Within r2SCAN molecular dynamics, the recoil ejection of H3O from the surface of α-cristobalite SiO₂(101) with 4.9 single silanols per nm² after addition of 2.5 HCl per nm² (kick along the outward normal to the group H3O as a whole, which has no covalent bonds to the surface and whose O lies 0.99 Å below the highest atom, 1.63 nm² cell at 0 K) (remark: not checked against measurements; it's so stretched that it may come apart) is found to have an outward kinetic energy left to the OH2(ClH) once it has escaped (estimated after a recoil of 1.867 eV) of 0.13 eV and an outward kinetic energy left to the OH2(ClH) once it has escaped (estimated after a recoil of 1.97 eV) of 0.19 eV.